Calculated properties

AlN (aluminum nitride), (Zn_Al + H_i) complex, total magnetic moment 1 μB for q = -1 and 0 μB for q = -2 | DD-r2SCAN (remark: one charge is never the lowest (negative U); the pair isn't bound at some charges; such values missed their lab check) | relaxation energy (charge -1, from the geometry of charge -2): 1.32 eV | Huang Rhys factor (charge -1, from the geometry of charge -2): 20 | effective phonon energy (charge -1, along the -1/-2 configuration coordinate): 63 meV | relaxation energy (charge -2, from the geometry of charge -1): 1.65 eV | Huang Rhys factor (charge -2, from the geometry of charge -1): 21 | effective phonon energy (charge -2, along the -1/-2 configuration coordinate): 74 meV